{"compound": "bare W(110) slab", "system": "surface W atom (bonded to 10 W, and to Cl of the adsorbate; level with the adsorbate-free surface's top heavy atom; one of 5 alike) beside reacted Si2Cl6 (split into ClSi (on W), Cl2Si (on W) and 3 × Cl (on W)), coverage = 0.88/nm2", "method": "r2SCAN on r2SCAN+rVV10 geometries", "remark": "other products may be lower", "ground-state QTAIM charge of W [e]": 0.11, "q_Bader(W) with the core hole (hole charge included) [e]": -0.45, "range of initial-state W 4f7/2 core-level shifts among like atoms (max − min) [eV]": 0.15}